RhAl (Pm-3m, no. 221), Ga substituting for Al (GaAl)
functional: PBEsol on r2SCAN geometries
remark: not checked against measurements
heat of solution of gallium (references: bulk Ga and bulk Al): 0.76 eV

Ru interstitial in a-WO3, q = +2, midgap Fermi level, mean over the most stable site in each supercell
functional: HSE06 on r2SCAN geometries
remark: not checked against measurements; a learned potential made the glass; the glass settled further in some cells; this method may prefer other sites
incorporation energy relative to an isolated Ru atom: -7.14 eV

WN (Pm-3m, no. 221), Bi substituting for N (BiN)
functional: PBEsol on r2SCAN geometries
remark: not checked against measurements
dissolution energy of Bi with bulk Bi and N2 as reference states: 9.33 eV

Ta (Im-3m, no. 229), Ir on a lattice site (IrTa)
functional: RPBE on r2SCAN geometries
remark: not checked against measurements
heat of solution of Ir from bulk iridium: -1.80 eV